{"compound": "Si(111) with one F on each top Si atom", "system": "etch step (*Si)3Si• + IF5(g) → (*Si)3SiF + IF4(g) (the dangling bond taking F from IF5), 1.15 nm² cell", "method": "transition-state theory on HSE06-D3(BJ)//r2SCAN+rVV10 with a CCSD(T) cluster correction", "remark": "this method missed its lab check on barriers; semilocal DFT tends to lower or remove radicals' barriers", "log10 of the rate of crossing the barrier in s⁻¹ (from the gas at 1 Torr, per free site, 25 °C)": 0.3, "log10 of the rate of crossing the barrier in s⁻¹ (from the gas at 1 Torr, per free site, 250 °C)": 1.0, "log10 of the rate of crossing the barrier in s⁻¹ (from the gas at 1 Torr, per free site, 600 °C)": 1.6, "log10 of the rate constant of crossing the barrier in s⁻¹ (from the adsorbed state, 25 °C)": 6.6, "log10 of the rate constant of crossing the barrier in s⁻¹ (from the adsorbed state, 250 °C)": 9.3, "log10 of the rate constant of crossing the barrier in s⁻¹ (from the adsorbed state, 600 °C)": 10.8}